orthorhombic Ti3HfC2N2 [Pmm2, orthorhombic] (uniaxially strained by -3% along [010]) was studied in DFT (PBEsol), where its unit cell dimension a equals 3.090 Å, its b equals 4.188 Å, its unit-cell parameter c equals 6.198 Å, its theoretical density equals 7.744 g/cm³, its mean nearest-neighbour (NN) spacing equals 2.094 Å and its distance from carbon to the closest atom in its first coordination shell equals 2.094 Å.